| crystal | symmetry | theory | bulk modulus B [GPa] | expt. |
|---|---|---|---|---|
| Ta$_8$N$_{13}$ | Pm, #6 | r²SCAN | 251 | - |
| orthorhombic CoSe$_2$ | Pnnm, #58 | r²SCAN | 100 | - |
| HfMn$_2$ | P6$_3$/mmc, #194 | r²SCAN | 93 | - |
| c-Zr3N4 | I-43d | r²SCAN | 195 | bulk modulus 224 GPa (cubic) |
| Cr4C3N | P-6m2 | PBEsol | 380 | - |
| HfZr3Ti5 | P-6m2 | r²SCAN | 97 | - |
| Ga3AlN4 | Cmc21 | r2SCAN+rVV10 | 204 | - |
| Mo$_2$SbAs$_3$Te$_4$ | P3m1, #156 | r2SCAN+rVV10 | 32 | - |
| KBaSiTe3 | C2/m | r²SCAN | 16 | - |
| LiPdAl2 | Fm-3m | r²SCAN | 115 | - |
| CdSnS$_2$ | R-3m, #166 | r2SCAN+rVV10 | 73 | - |
| Os$_2$GaAl$_3$ | Amm2, #38 | r²SCAN | 206 | - |
| Fe$_6$GaSb$_3$ | R3m, #160 | r²SCAN | 94 | - |
| tetragonal TmNi₂Si₂ | I4/mmm, no. 139 | r²SCAN | 153 | - |
| GdAg$_8$CuHg$_{14}$Ga$_8$S$_{32}$ | P-4, #81 | r²SCAN | 61 | - |
| Rb4NaVWO4F8 | P21/m | r2SCAN+rVV10 | 40 | - |